Calculated properties

1. ZnCdMgSe₃ in Cm, neutral selenium antisite on the magnesium site, 36-atom simulation cell, with respect to the elemental phases: SevenNet-l3i5 (machine-learned potential) defect formation energy 3.58 eV
2. TiPdZn2 in F-43m, neutral Ti vacancy, 32-atom cell, from the pure elements: WC (remark: doubtful: it includes the strain energy of another functional's geometry) defect formation energy 1.59 eV